Simulation summary

tetragonal Ni4Pt (I4/m) by DFT (r2SCAN) => unscreened plasma energy of the conduction electrons 6.21 eV, lowest of the three principal unscreened plasma energies 6.08 eV, plasmonic quality factor −ε1/ε2 at 633 nm 0.65, solar absorptance of an opaque sample 27 %, T_lum (film thickness 10 nm) 18 %, bandwidth of hyperbolic dispersion 0.00 eV
hexagonal TmCo3B2 (P6/mmm) by DFT (r2SCAN) => unscreened plasma energy of the conduction electrons 3.51 eV, lowest of the three principal unscreened plasma energies 2.67 eV, first (lowest) plasmon energy 13.89 eV, plasmonic quality factor −ε1/ε2 at 633 nm 0.08, solar absorptance of an opaque sample 44 %, T_lum (film thickness 10 nm) 27 %